First-principles data

formula; symmetry; method; volume [Å³ per atom]
tetragonal ZnSnS2; P4mm; rev-vdW-DF2; 23